Compound, Space group, Theory, Result
MgHfRh2, Fm-3m, DFT (r2SCAN), elastic constant (C11) 280 GPa; elastic constant (C12) 118 GPa; elastic constant (C44) 79.2 GPa
SrRuF₆, No. 5, DFT (r2SCAN), elastic constant (C44) 23.1 GPa; elastic constant (C55) 23.5 GPa; elastic constant (C66) 17.1 GPa; elastic constant (C15) -11.6 GPa; elastic constant (C25) 2.5 GPa; elastic constant (C35) 12.0 GPa